formula & case & theory & remark & result \\
\hline
vacant O site near the boundary between non-crystalline ZrO$_2$ and non-crystalline Al$_2$O$_3$ & 0.1 angstroms inside the Al$_2$O$_3$ (amorphous) from interface 1 & TASK & one site in one model; a metastable level in HSE06; includes a wider rearrangement of the stack; a lower structure may be missing; the same calculation in HSE06 missed its lab check & transition level above valence band of amorphous ZrO2 (+2/+1) 4.40 eV \\
an O vacancy near the interface of amorphous ZrO2 on amorphous SiO2 & 0.3 Å into the amorphous SiO2 from interface 2, at a site bonded to 1 Si + 2 Zr & DFT-r2SCAN & one site in one model; a metastable level in HSE06; the same calculation in HSE06 missed its lab check & transition level above valence band of amorphous ZrO2 (+1/0) 2.41 eV \\